Computed values

We ran r2SCAN on HSE06 geometries on interstitial Co in diamond cubic Si in Fd-3m (charge +1, spin 1, about Td symmetry, nucleus: Si with 4 Si at 2.35 to 2.36 Å, 4.78 Å from the atom with the most spin, mean of 4 alike) (remark: the isotropic part lacks core polarization) and found that its Fermi-contact hyperfine coupling a for silicon-29 is 2.65 MHz and its ²⁹Si anisotropic HFCC A_aniso (A∥ = A_iso + 2A_aniso) is 0.03 MHz.